Simulation summary

Si(nPr)Cl3 adsorbed on Si(100)-(2×1), with one Cl on each dimer atom (coverage 0.85 per nm², intact) was studied in r2SCAN+rVV10 (remark: not checked against measurements), where its Ead (negative values indicate attraction to the surface) equals -0.41 eV.

an isolated pair of neutral Al and As atoms (lowest electronic state found, head-on collision, by centre-of-mass energy) was studied in scalar-relativistic CCSD(T) (remark: not checked against measurements), where its internuclear separation at closest approach for E = 1000 eV equals 0.4743 Å and its internuclear separation at closest approach for E = 3000 eV equals 0.3141 Å.

Within transition-state theory on rev-vdW-DF2//r2SCAN+rVV10, tricarbonyl(trimethylenemethane)ruthenium adsorbed on a full inhibitor layer of acetylacetone (enol) (bound by Hacac → C5H7O2* + ½ H2; 2.7 per nm²), less one molecule per cell, on bare Cu(111) (1.48 nm² cell, gas at 10 Pa) (remark: not checked against measurements; the inhibitors move aside, over an unknown barrier; with estimated vibrations) is found to have a lg θeq for molecular adsorption at 250 °C, with no reactions considered of -8.5.

Within RPBE on r2SCAN geometries, an additional aluminum atom in the amorphous Ta75Si25 matrix (relaxed from the largest voids, mean over sites) (remark: the same calculation in r2SCAN missed its lab check; a learned potential made the glass; single hops understate the barrier to diffusion) is found to have an activation energy of the lowest-barrier elementary jump of 0.76 eV and a formation energy of the saddle-point configuration of the lowest-barrier hop, with μ_Al = E(bulk Al) of 1.71 eV.

Within rev-vdW-DF2, the reaction RuCp2* → Ru(cyclo[CCHCHCHCH])(Cp)* + H* on Ru(0001) precovered with 5.0 O per nm² (1.59 nm² cell) (remark: this method missed its lab check on clean surfaces' barriers; any barrier to entering the layer is left out) is found to have an apparent activation barrier, referenced to the gas-phase reactant of -0.74 eV.

Within HSE06 ΔSCF on r2SCAN+rVV10 geometries, an N atom (in C6H18N3Sn; bonded to 2 C and Sn) of the adsorbed product of the step O-H* + Sn(NMe2)4 → O-Sn(NMe2)3* + HNMe2 on hydroxylated (0001) slab of wurtzite ZnO (bridging OH: 5.6 nm⁻²) (coverage 0.92 per nm²) (remark: not checked against measurements; the slab has an unscreened polarization field; the product may have lower forms) is found to have a N 1s CLS w.r.t. N coordinated to 2 C and 1 Sn in a free Sn(NMe2)4 molecule of -2.31 eV.

An O atom (bonded to Mo) of intact adsorbed MoO2Cl2 on bare amorphous InGaZnO4 (coverage 0.86 per nm²) was studied in PBEsol ΔSCF on r2SCAN+rVV10 geometries (remark: not checked against measurements; one small patch, and a learned potential made the glass; partly dissociated, with a bond stretched by over 18%; at best metastable, as a reacted form is lower; less sure, as electrons probably drifted into a level that the hole pulls down), where its chemical shift ΔEb of the oxygen 1s binding energy relative to oxygen bonded to molybdenum in MoO2Cl2 vapour equals -1.25 eV.

Within scalar-relativistic r2SCAN, an isolated pair of neutral K and Cd atoms (lowest electronic state found, positive if the Cd end is positive) is found to have a μ at 0.25 Å separation of 1.35 D, a μ at 0.3 Å separation of 0.72 D, a μ at 0.35 Å separation of -2.36 D, a μ at 0.4 Å separation of -4.25 D, a μ at 0.45 Å separation of -3.96 D and a μ at 0.5 Å separation of -3.18 D.

Ca-Hf co-doped wurtzite AlN with 16.7% Ca and 16.7% Hf on the cation sites ((0001) film at 0% biaxial strain, one quasi-random Al32Ca8Hf8N48 cell) was studied in DFT-PBEsol (remark: not checked against measurements), where its longitudinal acoustic velocity along c (open circuit) equals 7.07 km s⁻¹.

An O atom (bonded to 4 In at 2.14 to 2.28 Å) in amorphous In-Ga oxide (In:Ga = 3:1) (defect-free, quenched sample 3) was studied in HSE06 on r2SCAN geometries (remark: such values missed their lab check; a learned potential made the glass; the sign means little, as η is near 1), where its ¹⁷O quadrupole coupling constant (C_Q) equals 1.62 MHz.

the gas-phase reaction HfCpCl3 + Si(OCH3)(OSiH3)3 → Hf(OSi(OSiH3)3)Cl3 + cyclo[CH(CH3)CHCHCHCH] (second reactant: a molecular model of a methoxy group; surface modeled: silica) was studied in transition-state theory with Eckart tunneling on ωB97M-V//ωB97X-D3(BJ) (remark: not checked against measurements; another of the model's groups binds in the highest saddle, which may lie too low), where its log10 of the fraction of collisions leading to reaction at 100 °C (high-pressure limit) equals -42.0, its log10 of the fraction of collisions leading to reaction at 200 °C (high-pressure limit) equals -34.9, its log10 of the fraction of collisions leading to reaction at 300 °C (high-pressure limit) equals -30.2 and its log10 of the fraction of collisions leading to reaction at 400 °C (high-pressure limit) equals -26.9.

Within r2SCAN on HSE06 geometries, a C interstitial in monoclinic ZrO2 (charge +1, spin 1/2, about C1 symmetry, nucleus: Zr with 7 O at 2.04 to 2.26 Å, 3.02 Å from the atom with the most spin) (remark: this charge is never the stable one; the isotropic part is numerically unsure by about 3 MHz; the isotropic part lacks core polarization; in a test radical the isotropic part was over 25% off the all-electron value) is found to have a ⁹¹Zr isotropic hyperfine coupling constant of -18.2 MHz.

The removal of one surface atom as H2O(g) on α-cristobalite SiO2(101) with 4.9 F per nm², after adsorbing 3.7 HF per nm² (1.63 nm² cell) was studied in RPBE//r2SCAN+rVV10 (remark: not checked against measurements; a rebuilt layer, which a real surface needn't reach; an upper bound), where its energy of removal at the most favourable site found, using surface ligands where any are needed equals -0.07 eV.

Within harmonic transition-state theory on optB88-vdW//rev-vdW-DF2, Ir(211): SiHOC(CF3)(CHC(CF3)(O))* -> SiOC(CF3)(CHC(CF3)(O))* + H* (remark: the same calculation in rev-vdW-DF2 missed its lab check on barriers; the saddle has no imaginary mode on a rigid slab; the saddle is mainly another motion than the bond's breaking) is found to have a log10 of the forward rate coefficient in s⁻¹ at 200 °C of 12.4, a log10 of the forward rate coefficient in s⁻¹ at 300 °C of 12.4, a log10 of the forward rate coefficient in s⁻¹ at 400 °C of 12.4 and a log10 of the site-normalized backward rate constant in s⁻¹ at unit coverages, 300 °C of 3.1.

The reaction O-H* + Hf(NMe2)4 → O-Hf(NMe2)3* + HNMe2 (Hf(NMe2)4 = tetrakis(dimethylamido)hafnium) at a full inhibitor layer of ethanol (bound by EtOH + OH* → C2H5O* + H2O; 5.4 per nm²) on non-crystalline Al2O3 with 7.2 surface OH groups per square nanometer (1.11 nm² cell) was studied in r2SCAN+rVV10 (remark: not checked against measurements; a surface atom is drawn up, over an unknown barrier; from a constrained structure, not a true saddle; one patch of a glass that a learned potential made; the slab has a lower form; the top may be a constrained point on the way into the layer), where its ETS relative to the separated reactants equals 0.53 eV.

Fe on B's site in h-BN [P63/mmc] (with the pure elements as reservoirs) was studied in hybrid DFT (HSE06) (remark: a hybrid suits this metal reservoir poorly; not checked against measurements), where its defect formation energy at mid-gap equals 5.54 eV, its favored charge state for the Fermi level at the gap center equals 0.00 e, its formation energy at the VBM for charge state +1 equals 4.85 eV, its formation energy at the VBM for charge state 0 equals 5.54 eV, its formation energy at the VBM for charge state -1 equals 9.22 eV and its formation energy at the VBM for charge state -2 equals 14.46 eV.

Within rev-vdW-DF2, the dissociation of adsorbed TiNI into adsorbed TiI and adsorbed N on the N/Ti-terminated (100) surface of TiN is found to have a dTS(Ti-N), breaking bond of 3.59 Å, a rigid-slab imaginary frequency at the first-order saddle point, given as a positive number of 9 1/cm, a Q_ads^TS (Bader, net) of -0.50 e and a zero-point energy contribution to the forward activation barrier of -0.01 eV.

Within transition-state theory on rev-vdW-DF2//r2SCAN+rVV10, the reaction Sn (second layer) + Ge (top layer) → Sn (top layer) + Ge (second layer) (direct exchange between the top two layers; the two bonded atoms swap places directly, with no adatom or vacancy to help) on H-covered Ge(001)-2×1 (2.56 nm² cell) (remark: not checked against measurements) is found to have a log k (base 10, s⁻¹), 300 °C of -4.0, a log k (base 10, s⁻¹), 400 °C of -1.3 and a log k (base 10, s⁻¹), 500 °C of 0.8.

Within r2SCAN+rVV10, scandium-doped HfO2 in the polar Pca2_1 phase, Sc on 6.25% of cation sites with compensating V_O on 1.56% of O sites ((111) film at 0% biaxial strain, one quasi-random Hf30Sc2O63 cell, single domain, axis 1 the long one and 3 along the polarization as counted from fluorite) (remark: not checked against measurements) is found to have a piezoelectric modulus d33,f of a laterally clamped film along the surface normal of -1.35 pm/V.

Within RPBE//rev-vdW-DF2, the reaction CHCHCCCH* → CHCCCH* + CH* on Si-terminated IrSi(011) (axes b < a < c) is found to have an activation barrier relative to the adsorbed reactant of 1.87 eV.

Within RPBE//r2SCAN+rVV10, the reaction C3H9Si* + H2O → C3H10OSi + H* at a full inhibitor layer of chlorotrimethylsilane (bound by SiMe3Cl → SiC3H9* + Cl*; 2.0 per nm²) on pristine W(110) (1.48 nm² cell) (remark: r2SCAN+rVV10 missed its lab check on layers' densities and losses; a higher saddle may lie on the way; includes a rearrangement of the surface) is found to have an activation barrier from the adsorbed state of 0.79 eV.

Within r2SCAN+rVV10, an F atom (bonded to Ta of the surface; F-surface Ta 1.91 Å; one of 3 alike) of reacted hexafluorobutadiene (split into C4F2 (on N and Ta) and 4 × F (on Ta)) on bare cubic TaN(100), distorted (coverage 0.65 per nm²) (remark: the thin slab distorts; the surface is metastable, as it has a lower form; other products may be lower) is found to have a vertical distance above the highest heavy atom of the adsorbate-free surface of 1.4 Å.

Within LAK on r2SCAN geometries, an H atom (of a hydroxyl; nearest O at 1.002 and 1.55 Å; its O has Ga at 1.88 Å (which has 4 O), Ga at 1.96 Å (6 O)) at interstitial H (charge -1; as a hydroxyl; nearest metals Ga at 2.4 Å, Ga at 2.4 Å, Ga at 2.6 Å, In at 2.9 Å and In at 3.1 Å) in a-In-Ga-O (cation ratio In:Ga = 1:1) (remark: such values missed their lab check, which had only other elements; a learned potential made the glass; it may ionize in a larger cell; metals trap two of the electrons, and in HSE06 such forms are almost never as stable as charge +1; includes a lasting rearrangement of the glass) is found to have a ²H QCC (C_Q) of 0.173 MHz and an electric field gradient asymmetry parameter of 0.12.

the reaction SiH3SiH2* → SiH3* + SiH2* on Si/Ti-terminated C54-TiSi2(131) (axes a < b < c) was studied in r2SCAN+rVV10//rev-vdW-DF2 (remark: not checked against measurements; an adsorbate has partly split), where its ΔrE for separately adsorbed species equals -0.90 eV.